Computed values

SiOC(CH3)(CHC(CH3)(O)) adsorbed on Si-terminated PtSi(011) (axes b < a < c) by rev-vdW-DF2 (remark: this method missed its lab check) → formation energy relative to CH4(g), H2O(g), SiH4(g) and H2(g) 3.00 eV
amorphous SiCN:H with a hydrogen content of 39 at.% (simulation cell Si36N22C28H54), reaction Si-N + HBr → Si-Br + H-N of one molecule with one Si-N bond, at one 1.77 Å bond picked for a low transition state, with the attacked Si bonded to 1 H, 1 N and 2 C, and the leaving N to 1 H and 2 Si at angles of 114° and 121° to the bond by PBE0-D3(BJ) on r2SCAN+rVV10 geometries (remark: the same calculation in r2SCAN+rVV10 missed its lab check on reaction energies; the glass is a bond-switching model) → reaction energy ΔE referenced to the isolated molecule and the bare glass, negative if favorable -1.73 eV